| formula | space group | theory | magnetic moment [μB/atom] |
|---|---|---|---|
| rhombohedral zinc manganese sulfide (ZnMn4S8) | R-3m, No. 166 | DFT (r2SCAN) | 0.3 |
| trigonal rubidium sodium neptunium fluoride (Rb3Na2NpF9) | P-3m1, No. 164 | r²SCAN+U | 0.2 |
| hexagonal Gd5Bi3 intermetallic | P63/mcm, No. 193 | r²SCAN+rVV10 | 0.0 |
| hexagonal FeZn3 intermetallic | P63/mmc, No. 194 | DFT (r2SCAN) | 0.3 |
| Rb2YPuTe4 | P2/m | r²SCAN+rVV10 | 0.0 |
| Ba3In2PaO9 | P-3m1 | DFT (r2SCAN) | 0.1 |
| CoClF2 | P-1 | r²SCAN+U+rVV10 | 0.0 |
| ZrMn2Ga5 | I4/mmm | DFT (r2SCAN) | 0.8 |